Calculated properties

Compound, Case, Method, B–O(leaving group) Wiberg bond index, net atomic charge of the boron centre from intrinsic atomic orbitals [e], q_IAO(leaving O) [e], Bond order (Wiberg) of the nascent B–O bond
first transition state in the aqueous cleavage of the B-O bond of B(OH)2-OSi(OH)3 (a cluster model of borosilicate glass) by H3PO4, "1 further explicit water, etchant at 1 mol/L, associative path; at this point: B-O forms", ωB97M-V/SMD//B3LYP-D4, 0.85, 0.91, -0.89, 0.38